Formula	Symmetry	Method	Remark	Energy of mixing from Hg3SSe2 and Hg3STe2 in the Cmc21 structure [meV/atom]
Hg$_6$S$_2$TeSe$_3$	P1	CAM-B3LYP	doubtful: it includes the strain energy of another functional's geometry	-13.15
Hg$_6$S$_2$Te$_3$Se	P1	HSE06 hybrid DFT	doubtful: it includes the strain energy of another functional's geometry	3.579
Hg3STeSe	P21	r2SCAN+rVV10	-	2.170